Calculations on MoSeTe (space group P63mc, hexagonal) with rev-vdW-DF2 yield a volume of 22.9 Å³/atom.
Calculations on Al2MgO4 spinel (space group Fd-3m, cubic) with SevenNet-0 (machine-learned potential) yield an energy of formation of -3.01 eV/atom. In experiments on it, the formation enthalpy is -2299.1 kJ/mol (spinel, 298.15 K, about 15% inversion).